{"formula": "Sc6MnSb2", "sg": "P-62m", "xc": "r2SCAN+SOC", "spin magnetization μ₀M [T]": 0.07}
{"formula": "GaFe6Mn", "sg": "P-6m2, hexagonal", "xc": "r2SCAN+SOC", "spin magnetization μ₀M [T]": 1.22}
{"formula": "Mn5Ge3", "sg": "P6_3/mcm, hexagonal", "xc": "r2SCAN+SOC", "spin magnetization μ₀M [T]": 1.60, "experiment": "saturation magnetisation = 1.343 T (bulk material)"}
{"formula": "Mg4FeRh5", "sg": "P4/mmm", "xc": "r2SCAN+SOC", "spin magnetization μ₀M [T]": 0.36}
{"formula": "Mn2Ti3", "sg": "P4/mmm, tetragonal", "xc": "r2SCAN+SOC", "spin magnetization μ₀M [T]": 0.23}
{"formula": "Co4Mn3As", "sg": "I4/mmm, tetragonal", "xc": "r2SCAN+SOC", "spin magnetization μ₀M [T]": 1.76}
{"formula": "CoFeMn14", "sg": "P4/mmm, tetragonal", "xc": "r2SCAN+SOC", "spin magnetization μ₀M [T]": 0.52}
{"formula": "NiCo3Sc2", "sg": "P6_3/mmc, hexagonal", "xc": "r2SCAN+SOC", "spin magnetization μ₀M [T]": 0.50}
{"formula": "Cr2NiS4", "sg": "Fd-3m, cubic", "xc": "r2SCAN+SOC", "spin magnetization μ₀M [T]": 0.40}
{"formula": "TaNi4Ir", "sg": "F-43m", "xc": "r2SCAN+SOC", "spin magnetization μ₀M [T]": 0.28}
{"formula": "Mn5Ge", "sg": "Cmmm, orthorhombic", "xc": "r2SCAN+SOC", "spin magnetization μ₀M [T]": 0.34}
{"formula": "RhFe7N2", "sg": "Fm-3m, cubic", "xc": "r2SCAN+SOC", "spin magnetization μ₀M [T]": 2.12}
{"formula": "CuFe4Nb", "sg": "F-43m, cubic", "xc": "r2SCAN+SOC", "spin magnetization μ₀M [T]": 1.15}
{"formula": "SnNi12Mn3", "sg": "P4/mmm, tetragonal", "xc": "r2SCAN+SOC", "spin magnetization μ₀M [T]": 1.09}
{"formula": "InGdBa3S6", "sg": "R-3c, rhombohedral", "xc": "r2SCAN+SOC", "spin magnetization μ₀M [T]": 0.28}
{"formula": "Zn6Co6Zr", "sg": "Immm, orthorhombic", "xc": "r2SCAN+SOC", "spin magnetization μ₀M [T]": 0.65}